First-principles data

LaLuO3 (001)/LaYO3 (001) heterointerface, fit 3 by r²SCAN+rVV10 with HSE06 band edges → valence band step from LaYO3 to LaLuO3 0.000223 eV, conduction band step from LaYO3 to LaLuO3 0.200 eV
Cu2CdSnTe4 (101)/cubic ZrO2 (111) heterointerface by r²SCAN+rVV10 with HSE06 band edges → valence band step from ZrO2 to Cu2CdSnTe4 3.61 eV, conduction band step from ZrO2 to Cu2CdSnTe4 -0.875 eV
In4Se3 (010)/AlGaAs2 (001) [zincblende (100)] heterointerface by r²SCAN+rVV10 with HSE06 band edges → valence band step from AlGaAs2 to In4Se3 0.0180 eV, conduction band step from AlGaAs2 to In4Se3 -1.11 eV
F-43m InP(111)B on P-3m1 Ag2BaS2(0001) by r²SCAN+rVV10 with HSE06 band edges → valence band step from Ag2BaS2 to InP 0.871 eV, conduction band step from Ag2BaS2 to InP 0.267 eV
WSe2 (0001)/Ba3P2O8 (0001) heterointerface by r²SCAN+rVV10 with HSE06 band edges → valence band step from Ba3P2O8 to WSe2 0.756 eV, conduction band step from Ba3P2O8 to WSe2 -4.89 eV
InGaP2 (100) [zincblende (110)]/orthorhombic BaTiO3 (010) heterointerface by r²SCAN+rVV10 with HSE06 band edges → valence band step from BaTiO3 to InGaP2 3.20 eV, conduction band step from BaTiO3 to InGaP2 1.46 eV
rhombohedral Al2O3 (01-12)/ZnO (10-10) heterointerface by r²SCAN+rVV10 with HSE06 band edges → valence band step from ZnO to Al2O3 -1.74 eV, conduction band step from ZnO to Al2O3 3.93 eV [lab value: the interface of ZnO with Al2O3: valence band offset 0 eV (in size, ZnO is Al-doped)]
AgAlS2 (101)/GaAs (100) heterointerface, fit 2 by r²SCAN+rVV10 with HSE06 band edges → valence band step from GaAs to AgAlS2 -1.10 eV, conduction band step from GaAs to AgAlS2 0.788 eV
CsS (101)/CdP2 (100) heterointerface, fit 2 by r²SCAN+rVV10 with HSE06 band edges → valence band step from CdP2 to CsS -1.15 eV, conduction band step from CdP2 to CsS -0.564 eV
GeS2 (001)/Ba2HfS4 (110) heterointerface by r²SCAN+rVV10 with HSE06 band edges → valence band step from Ba2HfS4 to GeS2 -1.22 eV, conduction band step from Ba2HfS4 to GeS2 0.617 eV
Fm-3m KBr(100) on Pnma GeS(100) by r²SCAN+rVV10 with HSE06 band edges → valence band step from GeS to KBr -1.79 eV, conduction band step from GeS to KBr 2.04 eV
Fm-3m RbBr(110) on P21/c TaON(100) by r²SCAN+rVV10 with HSE06 band edges → valence band step from TaON to RbBr -0.124 eV, conduction band step from TaON to RbBr 2.16 eV
Ca4Bi2O (001)/Sr4As2O (001) heterointerface, fit 2 by r²SCAN+rVV10 with HSE06 band edges → valence band step from Sr4As2O to Ca4Bi2O 0.907 eV, conduction band step from Sr4As2O to Ca4Bi2O 0.0818 eV
MgO (100)/CsPbCl3 (100) heterointerface by r²SCAN+rVV10 with HSE06 band edges → valence band step from CsPbCl3 to MgO -1.07 eV, conduction band step from CsPbCl3 to MgO 4.07 eV
CrN (100)/SiGe (110) heterointerface by r²SCAN+rVV10 with HSE06 band edges → valence band step from SiGe to CrN -0.792 eV, conduction band step from SiGe to CrN -0.182 eV
MgTe (11-20)/SiC (110) (F-43m) heterointerface by r²SCAN+rVV10 with HSE06 band edges → valence band step from SiC to MgTe 0.327 eV, conduction band step from SiC to MgTe 1.22 eV
P42/mnm TiO2(110) on R3c Ag3AsSe3(11-20), fit 2 by r²SCAN+rVV10 with HSE06 band edges → valence band step from Ag3AsSe3 to TiO2 -2.60 eV, conduction band step from Ag3AsSe3 to TiO2 -0.571 eV
SrSe (100)/cubic SrZrO3 (100) heterointerface by r²SCAN+rVV10 with HSE06 band edges → valence band step from SrZrO3 to SrSe 1.49 eV, conduction band step from SrZrO3 to SrSe -0.419 eV
SnS2 (0001)/InN (11-20) heterointerface, fit 3 by r²SCAN+rVV10 with HSE06 band edges → valence band step from InN to SnS2 -1.34 eV, conduction band step from InN to SnS2 0.262 eV
Fd-3m Si(100) on I4/mmm Sr2ZnN2(001) by r²SCAN+rVV10 with HSE06 band edges → valence band step from Sr2ZnN2 to Si 0.148 eV, conduction band step from Sr2ZnN2 to Si -0.357 eV
LaN (100)/cubic LaAlO3 (100) heterointerface by r²SCAN+rVV10 with HSE06 band edges → valence band step from LaAlO3 to LaN 2.61 eV, conduction band step from LaAlO3 to LaN -1.62 eV
RbAgO (110)/BaS3 (100) heterointerface by r²SCAN+rVV10 with HSE06 band edges → valence band step from BaS3 to RbAgO 1.36 eV, conduction band step from BaS3 to RbAgO 1.79 eV
P42/nmc ZrO2(001) on Fd-3m Ca2Nb2O7(110), fit 2 by r²SCAN+rVV10 with HSE06 band edges → valence band step from Ca2Nb2O7 to ZrO2 -1.38 eV, conduction band step from Ca2Nb2O7 to ZrO2 1.39 eV
P4/mmm Ca3BN3(110) on C2/c YNbO4(010) by r²SCAN+rVV10 with HSE06 band edges → valence band step from YNbO4 to Ca3BN3 3.38 eV, conduction band step from YNbO4 to Ca3BN3 -0.508 eV
Fd-3m Si(100) on R-3m KLaO2(10-14) by r²SCAN+rVV10 with HSE06 band edges → valence band step from KLaO2 to Si 3.86 eV, conduction band step from KLaO2 to Si -0.156 eV
P-3m1 Ba3MgNb2O9(11-20) on Fm-3m HfO2(110) by r²SCAN+rVV10 with HSE06 band edges → valence band step from HfO2 to Ba3MgNb2O9 -0.0240 eV, conduction band step from HfO2 to Ba3MgNb2O9 -1.20 eV
RuSe2 (100)/SnSe (010) (Cmcm) heterointerface by r²SCAN+rVV10 with HSE06 band edges → valence band step from SnSe to RuSe2 -0.857 eV, conduction band step from SnSe to RuSe2 -0.120 eV
Li2O (111)/BaNiO3 (10-10) heterointerface by r²SCAN+rVV10 with HSE06 band edges → valence band step from BaNiO3 to Li2O 1.05 eV, conduction band step from BaNiO3 to Li2O 4.52 eV
Ba2OTe (001)/Sr4As2O (001) heterointerface by r²SCAN+rVV10 with HSE06 band edges → valence band step from Sr4As2O to Ba2OTe -0.526 eV, conduction band step from Sr4As2O to Ba2OTe 0.142 eV
Ge2Sb2Te5 (0001)/K2PtS2 (001) heterointerface by r²SCAN+rVV10 with HSE06 band edges → valence band step from K2PtS2 to Ge2Sb2Te5 0.192 eV, conduction band step from K2PtS2 to Ge2Sb2Te5 -1.88 eV
trigonal La2O3 (0001)/RbErO2 (10-14) heterointerface, fit 2 by r²SCAN+rVV10 with HSE06 band edges (remark: 4f levels left out) → valence band step from RbErO2 to La2O3 -0.0932 eV, conduction band step from RbErO2 to La2O3 0.0913 eV
I4/mmm SnF4(001) on F-43m GaAs(100) by r²SCAN+rVV10 with HSE06 band edges → valence band step from GaAs to SnF4 -4.92 eV, conduction band step from GaAs to SnF4 -0.683 eV